Calculated properties

crystal, space group, theory, remark, formation energy [eV per atom], observed
lutetium tantalate, #115, PBE, -, -3.12, -
Pb2HgI6, #156, PBEsol, doubtful: it includes the strain energy of another functional's geometry, -0.69, -
YWFe6Co5, #44, PBE, -, -0.03, -
Nb2O5, Pbam, MACE-MPA-0 (machine-learned potential), -, -2.66, "Nb2O5 (phase not stated): formation enthalpy = -1901 kJ/mol, or -2.815 eV/atom (298 K)"